CuPt2Mn (space group I4/mmm, No. 139) by r²SCAN with spin–orbit coupling => orbital magnetic moment of manganese with spins along [0 1 −0.82] 0.029 Bohr magnetons, orbital magnetic moment of platinum with spins along [0 1 −0.82] -0.014 Bohr magnetons, orbital magnetic moment of manganese with spins along the a axis 0.038 Bohr magnetons
Ir2FeTi (space group P4/mmm, No. 123) by r²SCAN with spin–orbit coupling => orbital moment per Fe atom (M ∥ c) 0.060 Bohr magnetons, orbital magnetic moment of iron with spins along the a axis 0.085 Bohr magnetons
MnSc2Si3 (space group P6_3/mmc, No. 194) by r²SCAN with spin–orbit coupling => orbital moment per Mn atom (M ∥ c) 0.017 Bohr magnetons, orbital magnetic moment of manganese with spins along the a axis 0.018 Bohr magnetons
Ni2MnIn (space group I4/mmm) by r²SCAN with spin–orbit coupling => orbital moment per Mn atom (M ∥ c) 0.018 Bohr magnetons, orbital magnetic moment of manganese with spins along the a axis 0.017 Bohr magnetons
Pd3Mn (space group I4/mmm, No. 139) by r²SCAN with spin–orbit coupling => orbital moment per Mn atom (M ∥ c) 0.014 Bohr magnetons, orbital magnetic moment of manganese with spins along the a axis 0.016 Bohr magnetons
VMnNaCl6 (space group P-31c, No. 163) by r²SCAN with spin–orbit coupling => orbital moment per Mn atom (M ∥ c) 0.005 Bohr magnetons, Mn orbital moment for magnetization along [1 −1 0] 0.004 Bohr magnetons
Pt6VSb (space group P4/mmm, No. 123) by r²SCAN with spin–orbit coupling => orbital moment per Sb atom (M ∥ c) -0.006 Bohr magnetons, orbital magnetic moment of antimony with spins along the a axis 0.007 Bohr magnetons
TiFe6Sn6 (space group P6/mmm) by r²SCAN with spin–orbit coupling => orbital moment per Fe atom (M ∥ c) 0.070 Bohr magnetons, orbital magnetic moment of iron with spins along the a axis 0.074 Bohr magnetons
CuNi2MnN (space group P4/mmm, No. 123) by r²SCAN with spin–orbit coupling => orbital moment per Mn atom (M ∥ c) 0.009 Bohr magnetons, orbital magnetic moment of manganese with spins along the a axis 0.007 Bohr magnetons
Hf2MnRu (space group Fm-3m) by r²SCAN with spin–orbit coupling => orbital moment per Hf atom (M ∥ c) -0.024 Bohr magnetons, orbital magnetic moment of hafnium with spins along the a axis -0.023 Bohr magnetons
RhMn3Zr4 (space group Pmmm, No. 47) by r²SCAN with spin–orbit coupling => orbital moment per Rh atom (M ∥ c) 0.020 Bohr magnetons, m_orb(Rh) for M ∥ b 0.019 Bohr magnetons
MnNaF4 (space group P2_1/c, No. 14) by r²SCAN with spin–orbit coupling => orbital magnetic moment of manganese with spins along [0.19 0 1] -0.017 Bohr magnetons, m_orb(Mn) for M ∥ b -0.011 Bohr magnetons
IrNi14Mg (space group Amm2, No. 38) by r²SCAN with spin–orbit coupling => orbital moment per Ir atom (M ∥ c) 0.089 Bohr magnetons, orbital magnetic moment of iridium with spins along the a axis 0.091 Bohr magnetons
Pd6CoV (space group P4/mmm, No. 123) by r²SCAN with spin–orbit coupling => orbital moment per V atom (M ∥ c) 0.022 Bohr magnetons, orbital magnetic moment of vanadium with spins along the a axis 0.021 Bohr magnetons
Cs3Rh2O4 (space group Cmcm) by r²SCAN with spin–orbit coupling => m_orb(Rh) for M ∥ b 0.029 Bohr magnetons, orbital magnetic moment of rhodium with spins along the a axis 0.100 Bohr magnetons
VKRb2F6 (space group C2/m, No. 12) by r²SCAN with spin–orbit coupling => m_orb(V) for M ∥ b -0.036 Bohr magnetons, V orbital moment for magnetization along [201] -0.037 Bohr magnetons
PtCo2Fe (space group I4/mmm, No. 139) by r²SCAN with spin–orbit coupling => orbital moment per Fe atom (M ∥ c) 0.061 Bohr magnetons, orbital moment per Pt atom (M ∥ c) 0.107 Bohr magnetons, Fe orbital moment for magnetization along [110] 0.061 Bohr magnetons, Co orbital moment for magnetization along [110] 0.069 Bohr magnetons, Pt orbital moment for magnetization along [110] 0.112 Bohr magnetons
InFeAg2O4 (space group P-3m1, No. 164) by r²SCAN with spin–orbit coupling => orbital magnetic moment of iron with spins along [0.09 0.17 1] 0.021 Bohr magnetons, orbital magnetic moment of iron with spins along [0.50 1 −0.01] 0.016 Bohr magnetons
FeHf4P (space group P4/mcc, No. 124) by r²SCAN with spin–orbit coupling => orbital moment per Hf atom (M ∥ c) -0.015 Bohr magnetons, orbital magnetic moment of hafnium with spins along the a axis -0.017 Bohr magnetons, orbital magnetic moment of iron with spins along the a axis 0.038 Bohr magnetons
Bi2Pd7MnAs2 (space group I4/mmm, No. 139) by r²SCAN with spin–orbit coupling => orbital moment per Mn atom (M ∥ c) 0.014 Bohr magnetons, orbital moment per As atom (M ∥ c) 0.001 Bohr magnetons, Mn orbital moment for magnetization along [110] 0.012 Bohr magnetons, As orbital moment for magnetization along [110] 0.003 Bohr magnetons
IrNi8Sc3 (space group R3m, No. 160) by r²SCAN with spin–orbit coupling => orbital moment per Ir atom (M ∥ c) 0.179 Bohr magnetons, orbital magnetic moment of iridium with spins along the a axis 0.168 Bohr magnetons
AlCo4 (space group I4/m, No. 87) by r²SCAN with spin–orbit coupling => orbital moment per Al atom (M ∥ c) -0.003 Bohr magnetons, orbital magnetic moment of aluminum with spins along the a axis -0.002 Bohr magnetons
chromium mononitride (space group P6_3/mmc, No. 194) by r²SCAN with spin–orbit coupling => orbital moment per Cr atom (M ∥ c) -0.018 Bohr magnetons
IrRhNiFe (space group Pmm2, No. 25) by r²SCAN with spin–orbit coupling => orbital moment per Ni atom (M ∥ c) 0.031 Bohr magnetons
CoPd4Cu (space group P4/mmm) by r²SCAN with spin–orbit coupling => orbital moment per Cu atom (M ∥ c) 0.001 Bohr magnetons, orbital magnetic moment of copper with spins along the a axis 0.002 Bohr magnetons
RhNiCoTa (space group Pmmm, No. 47) by r²SCAN with spin–orbit coupling => orbital magnetic moment of nickel with spins along the a axis 0.003 Bohr magnetons
MnCo3Mg2S8 (space group R-3m, No. 166) by r²SCAN with spin–orbit coupling => orbital moment per Mn atom (M ∥ c) 0.002 Bohr magnetons, orbital magnetic moment of manganese with spins along the a axis 0.002 Bohr magnetons
Rh6RuNi5 (space group Cmmm, No. 65) by r²SCAN with spin–orbit coupling => orbital moment per Ru atom (M ∥ c) 0.002 Bohr magnetons, m_orb(Ru) for M ∥ b 0.028 Bohr magnetons
PdFe2Zr3 (space group P4/mmm, No. 123) by r²SCAN with spin–orbit coupling => orbital magnetic moment of iron with spins along the a axis 0.040 Bohr magnetons
SnRuCoMn (space group F-43m, No. 216) by r²SCAN with spin–orbit coupling => Sn orbital moment for magnetization along [110] 0.001 Bohr magnetons
GaZn2CoLa (space group P4/mmm, No. 123) by r²SCAN with spin–orbit coupling => orbital moment per La atom (M ∥ c) -0.005 Bohr magnetons
NiRh3Pt (space group C2/m) by r²SCAN with spin–orbit coupling => orbital magnetic moment of nickel with spins along [1 0 0.71] 0.050 Bohr magnetons, orbital magnetic moment of platinum with spins along [1 0 0.71] 0.054 Bohr magnetons, m_orb(Pt) for M ∥ b 0.039 Bohr magnetons